formula, symmetry, case, method, remark, "diffusion barrier for the most favourable orientation under uniaxial [100] loading, strain +1% [eV]"
rhombohedral LaAlO3, R-3c, "Ge migration by the interstitial mechanism, path: the lowest for long-range travel along one line, charge +4", r2SCAN meta-GGA, "rough, as the host's stress is far from linear; a rival form or path lies close; it may have changed its form; not checked against measurements", 1.385